First-principles data

Cd8 O4 S1 Se1 Te2 (Pm, No. 6) / PBEsol (remark: doubtful: the cell and its end members may not have kept one structure) / energy of mixing from Cd8S5SeTe2 and Cd8O5SeTe2 in the Pmm2 structure: 26.42 meV/atom
As2 B5 N2 P1 (Cm, No. 8), point defect V_N^{×} (site 1 of 2), supercell of 30 atoms / PBEsol / net spin moment of the cell: 1 μB / largest spin moment on one atom: 0.104 μB
Br2 Cl5 Cs8 Se1 (Imma, No. 74), middle one of the dopant pairs / HSE12s (remark: doubtful: it includes the strain energy of another functional's geometry) / interaction energy of the pair (negative for attraction): 0.023 eV
Al1 As2 Ga1 (Pm, No. 6), point defect Ga_i^{×}, supercell of 48 atoms / r2SCAN / calculated widest gap near the Fermi level: 1.232 eV / calculated gap between filled and empty levels: 0.000 eV
Hf1 N2 O1 Zr1 (I4mm, No. 107) / PBEsol (remark: doubtful: it relaxed to a cell whose proportions differ from the given one's by over 8%) / volume: 17.3 Å³ per atom
Au1 Ba1 Sn1 (Imm2, No. 44), (100) slab, 9.9 Å slab / PBEsol / density of states within about 0.2 eV of the Fermi level: 0.455 states/eV per atom
Sn4 Sr1 (C2/c, No. 15), point defect Sb_Sn (11-fold site), 1 in every 24 substituted / LAK (remark: doubtful: it includes the strain energy of another functional's geometry) / substitution energy: -0.17 eV
As2 Au4 Ba1, slab model of the (100) surface, thickness t ≈ 12 Å (ordered-cell indices), Ag substitution at the outermost Au sites / PBEsol / density of states within about 0.2 eV of the Fermi level: 0.230 states/eV per atom
As1 Pt5 Zr1 (P4/mmm, No. 123), point defect Si_As, 1 in every 4 substituted / r²SCAN+D3(BJ) / substitution energy: -1.66 eV
Al1 Cu1 Sc1 Zn1 (F-43m, No. 216), point defect Sc_Zn^{×}, 32-atom simulation cell, with respect to the elemental phases / MS-B86bl (remark: doubtful: it includes the strain energy of another functional's geometry) / formation energy: 1.76 eV
C5 Si4 Ta1 (P3m1, No. 156), point defect Bi_Ta, 1 in every 4 substituted / WC (remark: doubtful: it includes the strain energy of another functional's geometry) / substitution energy: 3.98 eV
Bi1 Cu1 Sr1 (P-6m2, No. 187), point defect Sb_Bi, 1 in every 8 substituted / PBEsol / density of states within about 0.4 eV of the Fermi level: 0.280 states/eV per atom
CoNi5Si6 (Pmm2), neutral Ni-on-Co antisite, 48-atom cell / r2SCAN / density of states within about 0.4 eV of the Fermi level: 0.240 states/eV per atom
fct CoPt, point defect Be_Pt, 1 in every 16 substituted / PBEsol / substitution energy: 0.10 eV
Ca1 Na1 P1 (F-43m, No. 216) / HSE06 / volume: 25.8 Å³ per atom
Pt3 S3 Se7 V2 (Cm, No. 8), nanosheet, layer number N = 1 / rVV10 / largest spin moment on one atom: 1.059 μB